Computed values

[GGA-PBE] (100)-oriented TaMo surface [Cmmm, No. 65], d_slab = 8.1 Å: density of states within about 0.2 eV of the Fermi level = 1.158 states/eV per atom